DFT results

At the r2SCAN meta-GGA level, Y2CTe (R-3m) shows an yttrium 4d occupation number per atom of 1.9, a carbon 2p occupation number per atom of 3.4, an EF-referenced center of mass of the occupied C 2p partial DOS of -1.54 eV, a tellurium 5s occupation number per atom of 1.6, an EF-referenced center of mass of the occupied Te 5s partial DOS of -11.49 eV and a tellurium 5p occupation number per atom of 4.6. According to r2SCAN meta-GGA, YbAsS (Pnma) has a sulfur 3p occupation number per atom of 4.6 and an EF-referenced center of mass of the occupied S 3p partial DOS of -2.96 eV. According to r²SCAN+rVV10, C16H12O2S9 (P-1) has a sulfur 3p occupation number per atom of 3.8 and an occupied S 3p band center relative to the valence band maximum of -4.79 eV. According to r²SCAN+U+rVV10, CrRe2O8 (C2/m) has a chromium 3d occupation number per atom of 4.2, an occupied Cr 3d band center relative to the valence band maximum of -2.96 eV, a rhenium 5d occupation number per atom of 3.9, an occupied Re 5d band center relative to the valence band maximum of -7.61 eV, an oxygen 2p occupation number per atom of 4.7 and an occupied O 2p band center relative to the valence band maximum of -5.58 eV. At the r2SCAN meta-GGA level, BaMn2Al9 (P6/mmm) shows a barium 5p occupation number per atom of 5.9, an EF-referenced center of mass of the occupied Ba 5p partial DOS of -13.84 eV, a manganese 3d occupation number per atom of 6.1, an EF-referenced center of mass of the occupied Mn 3d partial DOS of -2.01 eV, an aluminum 3p occupation number per atom of 2.2 and an EF-referenced center of mass of the occupied Al 3p partial DOS of -3.28 eV. At the r2SCAN meta-GGA level, La3GdZr4O14 (R-3m) shows a lanthanum 5d occupation number per atom of 1.1, an occupied La 5d band center relative to the valence band maximum of -2.36 eV, a lanthanum 4f occupation number per atom of 0.2, an occupied La 4f band center relative to the valence band maximum of -1.30 eV, a gadolinium 5d occupation number per atom of 1.1 and an occupied Gd 5d band center relative to the valence band maximum of -2.30 eV. According to r2SCAN meta-GGA, YMg3Al8 (P3m1) has an yttrium 4d occupation number per atom of 2.5, an EF-referenced center of mass of the occupied Y 4d partial DOS of -2.12 eV, an aluminum 3p occupation number per atom of 2.5 and an EF-referenced center of mass of the occupied Al 3p partial DOS of -3.70 eV. According to r2SCAN meta-GGA, PrCuSn2 (Cmcm) has a tin 5p occupation number per atom of 2.9 and an EF-referenced center of mass of the occupied Sn 5p partial DOS of -3.33 eV. At the r2SCAN meta-GGA level, Sr2ScTeO6 (R-3) shows a scandium 3d occupation number per atom of 1.3, an EF-referenced center of mass of the occupied Sc 3d partial DOS of -5.20 eV, a tellurium 5s occupation number per atom of 1.2, an EF-referenced center of mass of the occupied Te 5s partial DOS of -9.97 eV, a tellurium 5p occupation number per atom of 1.5 and an EF-referenced center of mass of the occupied Te 5p partial DOS of -7.67 eV. At the r2SCAN meta-GGA level, La2Pt6SiSb (Pmmn) shows a silicon 3p occupation number per atom of 2.8, an EF-referenced center of mass of the occupied Si 3p partial DOS of -4.41 eV, an antimony 5s occupation number per atom of 1.5, an EF-referenced center of mass of the occupied Sb 5s partial DOS of -10.36 eV, an antimony 5p occupation number per atom of 3.4 and an EF-referenced center of mass of the occupied Sb 5p partial DOS of -4.05 eV. According to r²SCAN+U, Fr2KCeF6 (Fm-3m) has a fluorine 2p occupation number per atom of 5.6 and an occupied F 2p band center relative to the valence band maximum of -5.36 eV. According to r²SCAN+rVV10, Li2PbPaBr8 (P-1) has a lead 6s occupation number per atom of 2.0, an occupied Pb 6s band center relative to the valence band maximum of -7.98 eV, a lead 6p occupation number per atom of 1.3, a protactinium 6d occupation number per atom of 2.2, a protactinium 5f occupation number per atom of 1.8 and an occupied Pa 5f band center relative to the valence band maximum of -1.24 eV. At the r2SCAN meta-GGA level, Na2LuMoO4(PO4) (Ibca) shows a phosphorus 3p occupation number per atom of 1.0, an occupied P 3p band center relative to the valence band maximum of -4.76 eV, an oxygen 2p occupation number per atom of 4.9 and an occupied O 2p band center relative to the valence band maximum of -1.95 eV. At the r2SCAN meta-GGA level, SrIr2Ga3 (Cmcm) shows an iridium 5d occupation number per atom of 8.1, an EF-referenced center of mass of the occupied Ir 5d partial DOS of -2.89 eV, a gallium 4s occupation number per atom of 1.1, an EF-referenced center of mass of the occupied Ga 4s partial DOS of -7.24 eV, a gallium 4p occupation number per atom of 2.3 and an EF-referenced center of mass of the occupied Ga 4p partial DOS of -3.64 eV. According to r²SCAN+U, MoO2Te (P-1) has a molybdenum 4d occupation number per atom of 4.0, an EF-referenced center of mass of the occupied Mo 4d partial DOS of -4.20 eV, an oxygen 2p occupation number per atom of 4.9, an EF-referenced center of mass of the occupied O 2p partial DOS of -5.54 eV, a tellurium 5s occupation number per atom of 1.9 and an EF-referenced center of mass of the occupied Te 5s partial DOS of -11.25 eV. At the r²SCAN+U level, SmCo(SeO3)2Cl (P-1) shows a samarium 5d occupation number per atom of 1.1, an occupied Sm 5d band center relative to the valence band maximum of -3.46 eV, a cobalt 3d occupation number per atom of 7.2, an occupied Co 3d band center relative to the valence band maximum of -2.45 eV, a selenium 4p occupation number per atom of 2.1 and an occupied Se 4p band center relative to the valence band maximum of -5.02 eV. At the r2SCAN meta-GGA level, MgZr2S4 (P2/m) shows a zirconium 4d occupation number per atom of 2.9, a sulfur 3p occupation number per atom of 4.8 and an EF-referenced center of mass of the occupied S 3p partial DOS of -4.41 eV. According to r²SCAN+rVV10, CuZnTe2 (I-42d) has a copper 3d occupation number per atom of 9.7, an EF-referenced center of mass of the occupied Cu 3d partial DOS of -2.53 eV, a zinc 3d occupation number per atom of 10, an EF-referenced center of mass of the occupied Zn 3d partial DOS of -6.95 eV, a tellurium 5s occupation number per atom of 1.9 and an EF-referenced center of mass of the occupied Te 5s partial DOS of -11.24 eV. According to r2SCAN meta-GGA, LiLa4Cd3 (I4/mmm) has a lanthanum 5d occupation number per atom of 2.5, an EF-referenced center of mass of the occupied La 5d partial DOS of -1.19 eV, a lanthanum 4f occupation number per atom of 0.1, an EF-referenced center of mass of the occupied La 4f partial DOS of -0.76 eV, a cadmium 4d occupation number per atom of 9.9 and an EF-referenced center of mass of the occupied Cd 4d partial DOS of -8.83 eV. At the r2SCAN meta-GGA level, MnRu6Ga5 (Cmmm) shows a gallium 4p occupation number per atom of 2.1 and an EF-referenced center of mass of the occupied Ga 4p partial DOS of -3.89 eV. At the r2SCAN meta-GGA level, RhPdP (F-43m) shows a rhodium 4d occupation number per atom of 8.3, an EF-referenced center of mass of the occupied Rh 4d partial DOS of -3.39 eV, a palladium 4d occupation number per atom of 9.0, an EF-referenced center of mass of the occupied Pd 4d partial DOS of -4.43 eV, a phosphorus 3p occupation number per atom of 3.4 and an EF-referenced center of mass of the occupied P 3p partial DOS of -6.13 eV. At the r2SCAN meta-GGA level, CaYMgZn (F-43m) shows an yttrium 4d occupation number per atom of 2.7, an EF-referenced center of mass of the occupied Y 4d partial DOS of -1.22 eV, a zinc 3d occupation number per atom of 10 and an EF-referenced center of mass of the occupied Zn 3d partial DOS of -6.92 eV. According to r2SCAN meta-GGA, Sr3Mg3Sn8 (Immm) has a tin 5s occupation number per atom of 1.7, an EF-referenced center of mass of the occupied Sn 5s partial DOS of -7.29 eV, a tin 5p occupation number per atom of 3.1 and an EF-referenced center of mass of the occupied Sn 5p partial DOS of -2.74 eV. At the r2SCAN meta-GGA level, Ca3InAs2N (Immm) shows an arsenic 4p occupation number per atom of 4.6, an EF-referenced center of mass of the occupied As 4p partial DOS of -1.61 eV, a nitrogen 2p occupation number per atom of 4.6 and an EF-referenced center of mass of the occupied N 2p partial DOS of -2.36 eV. According to r2SCAN meta-GGA, Hf3Ni3Sb4 (I-43d) has a hafnium 5d occupation number per atom of 3.1, an occupied Hf 5d band center relative to the valence band maximum of -2.59 eV, a nickel 3d occupation number per atom of 8.9, an occupied Ni 3d band center relative to the valence band maximum of -2.19 eV, an antimony 5s occupation number per atom of 1.5 and an occupied Sb 5s band center relative to the valence band maximum of -9.89 eV. According to r2SCAN meta-GGA, PdTa4S8 (P6_3/mmc) has a palladium 4d occupation number per atom of 8.9, an EF-referenced center of mass of the occupied Pd 4d partial DOS of -3.17 eV, a tantalum 5d occupation number per atom of 3.9, a sulfur 3p occupation number per atom of 4.4 and an EF-referenced center of mass of the occupied S 3p partial DOS of -3.96 eV. According to r²SCAN+U, Ba2NiPdO5 (Cmc2_1) has a barium 5p occupation number per atom of 5.8, an EF-referenced center of mass of the occupied Ba 5p partial DOS of -11.37 eV, a nickel 3d occupation number per atom of 8.1, an EF-referenced center of mass of the occupied Ni 3d partial DOS of -3.90 eV, a palladium 4d occupation number per atom of 8.1 and an EF-referenced center of mass of the occupied Pd 4d partial DOS of -3.98 eV. At the r2SCAN meta-GGA level, YFe6In6 (Immm) shows an yttrium 4d occupation number per atom of 2.4, an EF-referenced center of mass of the occupied Y 4d partial DOS of -2.20 eV, an iron 3d occupation number per atom of 6.7, an EF-referenced center of mass of the occupied Fe 3d partial DOS of -2.52 eV, an indium 5s occupation number per atom of 1.2 and an EF-referenced center of mass of the occupied In 5s partial DOS of -5.83 eV. According to r²SCAN+rVV10, Y2GeTe (R3m) has an yttrium 4d occupation number per atom of 1.9, a germanium 4s occupation number per atom of 1.4, an EF-referenced center of mass of the occupied Ge 4s partial DOS of -7.78 eV, a germanium 4p occupation number per atom of 3.3, an EF-referenced center of mass of the occupied Ge 4p partial DOS of -1.33 eV and a tellurium 5s occupation number per atom of 1.7. According to r²SCAN+rVV10, C22H28N2O4 (P-1) has a nitrogen 2p occupation number per atom of 3.5 and an occupied N 2p band center relative to the valence band maximum of -4.08 eV. According to r2SCAN meta-GGA, KRhF4 (C2/c) has a potassium 3p occupation number per atom of 6.0, an occupied K 3p band center relative to the valence band maximum of -11.89 eV, a rhodium 4d occupation number per atom of 7.1, an occupied Rh 4d band center relative to the valence band maximum of -2.01 eV, a fluorine 2p occupation number per atom of 5.6 and an occupied F 2p band center relative to the valence band maximum of -4.33 eV. At the r2SCAN meta-GGA level, Sr3IrIn3Ge2 (P-62m) shows a germanium 4s occupation number per atom of 1.5, an EF-referenced center of mass of the occupied Ge 4s partial DOS of -7.89 eV, a germanium 4p occupation number per atom of 3.5 and an EF-referenced center of mass of the occupied Ge 4p partial DOS of -1.62 eV.